First-principles data

compound; system; method; mean phonon thermal conductivity at 300 K from ML-potential Boltzmann transport with mass substitution on one element [W/m-K]; κ_L along the highest-κ_L direction with one element's mass modified (BTE, MLIP, 300 K) [W/m-K]; lattice thermal conductivity along the least conductive direction at 300 K (BTE, machine-learned potential, atomic mass of one element changed) [W/m-K]; ratio of maximum to minimum directional lattice thermal conductivity at 300 K from the Boltzmann transport equation with a machine learning potential and a modified atomic mass for one element; average isotopically pure lattice thermal conductivity at 300 K (BTE, machine-learning potential, atomic mass of one element changed) [W/m-K]; phonon ⟨Γ/ω⟩ at 300 K (MLIP, BTE, modified mass for one element) [%]
orthorhombic perovskite lanthanum scandate; temperature: 300, mass of: La, mass: 70.9; Boltzmann equation in PET-MAD, on a structure that the potential relaxed and DFT didn't, with La's mass set to 70.9; 5.09; 5.63; 4.14; 1.36; 5.10; 2.1